Simulation summary

unmodified HfO₂(-111) in the monoclinic phase, ordered monolayer of the thiol C6H5F9S (R-SH → RS* + H*, R = 1H,1H,2H,2H-perfluorohexyl, H* on a surface anion) by rev-vdW-DF2 (remark: this kind of calculation missed its lab check; at one density or more, protons moved, so the layer isn't quite the equation's product) => packing density with the lowest energy per molecule (out of 2.29 and 3.44) 2.29 molecules/nm²
OH-covered am-InGaZnO₄ in a rearranged geometry, with 0.9 × 10¹⁴ OH/cm² replaced by Br, periodic surface cell, 1.16 nm² in area by r²SCAN+rVV10 (remark: one patch of a glass that a learned potential made) => mean Bader charge (added Br bonded to 1 In) -0.61 e, mean Br-In bond length (added Br bonded to 1 In) 2.556 Å
WO(OH)(g) dissociating to WO(g) and OH(g) by r²SCAN-D4//ωB97X-D3(BJ) (remark: not checked against measurements; a ground state's spin is unsure) => bond dissociation energy at 0 K 5.24 eV
bare (111) surface of Cu₂O, ordered monolayer of the sulfonic acid C4H10O3S (R-SO3H → RSO3* + H*, R = butyl, H* on a surface anion), molecules packed at 4.84 per nm², 3 to a cell by optB88-vdW on rev-vdW-DF2 geometries (remark: not checked against measurements; a non-stoichiometric surface may be more stable; not every molecule is bonded to the surface; protons moved, so the layer isn't quite the equation's product; includes a rearrangement of the surface) => reaction energy per molecule (from the uncoated surface and the gas, negative if favourable) -2.11 eV
gas-phase dissociative ionization e⁻ + Ru(allyl)Cl(CO)3 → Ru(allyl)Cl(CO)2⁺ + CO + 2 e⁻ by PBE0-D3(BJ)//ωB97X-D3(BJ) (remark: not checked against measurements) => thermochemical threshold energy at 0 K 9.77 eV
reaction HMe-amd* → Me-amd* + H* on Ni-terminated δ-Ni2Si(100) (axes b < a < c), HMe-amd: N,N'-dimethylacetamidine, Me-amd: N,N'-dimethylacetamidinate by r²SCAN+rVV10//rev-vdW-DF2 (remark: the same calculation in rev-vdW-DF2 missed its lab check) => activation barrier from the adsorbed reactant 0.92 eV, energy of the transition state relative to the gas-phase reactant -1.31 eV
near-surface diffusion of N deeper into Ni/Si-terminated NiSi(111), axes b < a < c, 1.3 N atoms/nm², from its most stable site up to 2.15 Å deep to that 2.15 to 4.3 Å deep by BEEF-vdW + harmonic transition-state theory on rescaled rev-vdW-DF2 geometries and vibrations (remark: not checked against measurements; a whole plane shifted sideways, so it may depend on the slab's size) => log10 of the rate constant in s⁻¹ (200 °C) -0.5, log10 of the rate constant in s⁻¹ (300 °C) 1.9, log10 of the rate constant in s⁻¹ (400 °C) 3.6
fcc Rh(111)/H (12.4 atoms/nm²)/fcc Rh(111) interface, stack order bottom → top, close-packed atomic rows parallel, both electrodes aligned by RPBE (remark: the same calculation in r2SCAN missed its lab check; an idealized interface) => work of separation (at the weakest cut) 2.18 J/m²
amorphous In-Ga-Zn oxide (In:Ga:Zn = 2:3:1), O atom (neighbours Ga at 1.87 Å (which has 3 O), Ga at 1.87 Å (4 O), Ga at 1.96 Å (4 O); 3.08 Å from the defect) at an O vacancy (charge +1; the missing O was bonded to 2 In and 2 Ga; nearest metals Ga at 1.8 Å, Ga at 2.1 Å, In at 2.2 Å, In at 2.5 Å and Zn at 3.3 Å) by HSE06 on r²SCAN geometries (remark: a learned potential made the glass; this form is never the stable one in HSE06) => net s spin on the atom (in its PAW sphere) 0.007 electrons, net p spin on the atom (in its PAW sphere) 0.033 electrons
cadmium–platinum neutral-atom pair in isolation, lowest electronic state found, interaction energy divided by the bare nuclear Coulomb repulsion by scalar-relativistic r²SCAN (remark: not checked against measurements) => screening function (0.9 Å apart) 0.00774, screening function (1 Å apart) 0.00544
4H-silicon carbide, Cᵢ, 4H polytype, charge -2, on the C site with 4 Si at 1.89 Å, atom: Si with 4 C at 1.70 to 1.89 Å, 1.7 Å from the defect by HSE06 ΔSCF on r²SCAN geometries (remark: such values missed their lab check; the frozen core may make Si's shifts 10 to 20% too large) => core-level Si 2p binding-energy shift (relative to the same site in the perfect crystal) -2.03 eV, core-level Si 2p binding-energy shift (relative to the mean over Si's sites in the perfect crystal) -2.01 eV
Be/F co-substituted rutile TiO₂ (1 Ti-site Be and 2 O-site F per 8 f.u.), Cm symmetry, lowest in energy of the configurations tested, zero-stress cell, axes as in ideal rutile (a ≤ b), single domain at constant strain and 0 K by LDA (remark: the same calculation in r2SCAN+rVV10 missed its lab check; the cell is polar, so this may be a frozen ferroelectric's response; undoped rutile TiO2 comes out much too soft) => mean static permittivity 77.3, static permittivity along a 79.9, static permittivity along b 67.8, static permittivity along c 84.3
carbon on the oxygen site with added fluorine near the interface of a-Al₂O₃ on a-InGaZnO₄, 2.8 Å into the a-InGaZnO₄ from interface 1 by HSE06 (remark: one site in one model) => net spin moment (charge state +4) 1 μB, largest Hirshfeld spin of one atom, on C (charge state +4) 0.33 μB
Sn_Si in the topmost plane of tetragonal WSi₂(112) (Si termination) by RPBE on rescaled rev-vdW-DF2 geometries (remark: the same calculation in rev-vdW-DF2 missed its lab check on pure metals) => substitution energy (Sn taken from solid α-Sn, Si returned to solid Si) -0.47 eV, segregation energy (from the like site 4.4 Å deep, negative if this site is favored) -2.65 eV
clean (110) surface of molybdenum, C atom (in C5H4; bonded to H and 2 C, and to 2 Mo of the surface; one of 2 alike) of the adsorbed product of the step C5H5* → C5H4* + H* (earlier: Cp is adsorbed alone), surface concentration Γ = 0.89 nm⁻² by r²SCAN on r²SCAN+rVV10 geometries (remark: the product may have lower forms) => Bader charge of C (ground state) -0.32 e, Bader charge of C (with the core hole, counting its charge) -1.28 e, adsorbate's gain of Bader electrons with the core hole (which overstates the charge transfer) 0.78
gaseous Rh(allyl)(CO), name: (allyl)(carbonyl)rhodium by B2GP-PLYP-D3(BJ)//ωB97X-D3(BJ) (remark: not checked against measurements) => vertical ionization energy 7.80 eV, adiabatic ionization energy 7.65 eV, vertical electron affinity 0.72 eV, adiabatic electron affinity 0.96 eV, anion vertical detachment energy 1.17 eV